CoPdSb2 (P-3m1) was studied in PBEsol+DMFT, where its largest persistent d-electron local moment in the paramagnet equals 0.200 Bohr magnetons, its largest instantaneous d-shell magnetic moment equals 1.358 Bohr magnetons and its quasi-particle mass in units of the bare band mass equals 1.277.
Within PBEsol+DMFT, the (100) surface of Co3Pd (I4/mmm) (3.6 Å film) is found to have a largest persistent d-electron local moment in the paramagnet of 1.813 Bohr magnetons and a largest instantaneous d-shell magnetic moment of 1.937 Bohr magnetons.
Within PBEsol+DMFT, Ta5Ni (Cmmm) is found to have a largest persistent d-electron local moment in the paramagnet of 0.098 Bohr magnetons, a largest instantaneous d-shell magnetic moment of 1.080 Bohr magnetons and a quasi-particle mass in units of the bare band mass of 1.057.
Within PBEsol+DMFT, germanium incorporated on the antimony sublattice (site 2 of 3) in La2MnPd3Sb4 (C222) (on 1 of 12 sublattice sites) (remark: not the ground state) is found to have a largest persistent d-electron local moment in the paramagnet of 3.510 Bohr magnetons and a largest instantaneous d-shell magnetic moment of 3.645 Bohr magnetons.
Fe6Co2PtNi (P4mm) was studied in PBEsol+DMFT, where its largest persistent d-electron local moment in the paramagnet equals 2.602 Bohr magnetons and its largest instantaneous d-shell magnetic moment equals 2.815 Bohr magnetons.
Within PBEsol+DMFT, Ta3W2Fe (P4/mmm) is found to have a largest persistent d-electron local moment in the paramagnet of 0.517 Bohr magnetons and a largest instantaneous d-shell magnetic moment of 1.828 Bohr magnetons.
Within PBEsol+DMFT, TaCo3 (I4/mmm) is found to have a largest persistent d-electron local moment in the paramagnet of 0.431 Bohr magnetons and a quasi-particle mass in units of the bare band mass of 1.633.
Within PBEsol+DMFT, bismuth incorporated on the titanium sublattice (site 2 of 2) in titanium trialuminide (I4/mmm) (12.5% Bi doping) is found to have a largest persistent d-electron local moment in the paramagnet of 0.164 Bohr magnetons and a largest instantaneous d-shell magnetic moment of 1.674 Bohr magnetons.